At the DFT-HSE06 level, a defect pair of a substitutional O impurity at the N site and a substitutional O impurity at the N site in h-boron nitride (at the measured lattice, charge -1, spin 1/2, about C1 symmetry, nucleus: B with 3 N at 1.44 to 1.45 Å, 2.3 Å from the atom with the most spin) (remark: in a test radical the isotropic part was over 25% off the all-electron value) shows a principal ¹¹B hyperfine coupling constant of smallest magnitude of 5.12 MHz, a middle ¹¹B hyperfine tensor eigenvalue (ordered by magnitude) of 6.20 MHz, a principal ¹¹B hyperfine coupling constant with the largest absolute value of 10.4 MHz and a core-polarization contribution to the ¹¹B isotropic hyperfine coupling constant of -2.46 MHz.
According to DFT-HSE06, a defect pair of a substitutional Ge impurity at the Si site and a substitutional B impurity at the Si site in β-silicon nitride (charge 0, spin 1/2, about Cs symmetry, nucleus: B with 4 N at 1.58 to 1.69 Å, part of the defect, 1.69 Å from the atom with the most spin) (remark: in a test radical the isotropic part was over 25% off the all-electron value) has a principal ¹¹B hyperfine coupling constant of smallest magnitude of -11.2 MHz, a middle ¹¹B hyperfine tensor eigenvalue (ordered by magnitude) of -16.0 MHz, a principal ¹¹B hyperfine coupling constant with the largest absolute value of -17.1 MHz and a core-polarization contribution to the ¹¹B isotropic hyperfine coupling constant of 1.68 MHz.